Compound	Space group	System	Method	Remark	Strain normal to the plane (at 15.8% shear strain) [%]
gallium sesquioxide (Ga2O3)	No. 12	β-Ga2O3 type, a > c > b, monoclinic angle 104°, pure shear stress on the (100) plane in the [010] direction	r²SCAN	past the first instability in r2SCAN	1.9